Calculated properties

| crystal | case | method | min. Al-W interatomic distance, d_min [Å] | net atomic charge of the Al solute from Bader analysis [e] | extra boundary-normal displacement of the grains compared with the clean boundary (positive = expansion) [Å] |
|---|---|---|---|---|---|
| Al at the [1-10]-tilt Σ3 (111) symmetric grain boundary in bcc W | occupying W lattice sites, 1.44 solutes per nm² | DFT-r2SCAN | 2.48 | 1.55 | -0.04 |